{"formula": "Co₂AgPd", "sg": "P2/m, No. 10", "xc": "WC", "net magnetization [μB per atom]": 0.96}